Calculated properties

When a (110)-oriented surface of CuMoO4 (space group Cmcm, No. 63) (14.4 Å thin film) is calculated with HISS, the calculated energy band gap is 3.4 eV.

When a (100)-oriented surface of RuRh3 (space group I4/mmm, No. 139) (5.7 Å thin film) is calculated with r²SCAN, the DOS within ~0.2 eV of EF is 1.390 states/eV per atom.